DFT results

IrRu₃ [Imm2, no. 44] / PBE (remark: doubtful: it includes the strain energy of another functional's geometry) / formation energy: -0.02 eV per atom